Simulation summary

crystal, system, functional, remark, result
SiO₂/Si₃N₄, added B atom (bonded to 3 N at 1.46 to 1.50 Å; 6.6 Å into the amorphous Si3N4 from the interface) at a Si dangling bond (backed by three N) with B in place of the Si (charge -2; 6.6 Å into the amorphous Si3N4 from the interface) in a stack, HSE06 ΔSCF, atoms' shifts narrowly missed their lab check; one small model of the interface; its carriers may lie in a trap of the stack's own, B 1s core level to amorphous Si₃N₄ VBM energy separation (calibrated to one measured peak) 188.70 eV
a-HfO₂ with F coverage of 6.7 nm⁻², "B atom (bonded to 3 Cl, and to O of the surface) of intact adsorbed BCl3, 0.84 nm⁻² coverage", PBEsol ΔSCF on r²SCAN+rVV10 geometries, "its lab check passed, but had no case like this; one small patch, and a learned potential made the glass; the surface is metastable, as it has a lower form", binding energy Eb of the boron 1s level with respect to the vacuum level of the surface without adsorbates (calibrated to one measured line) 198.55 eV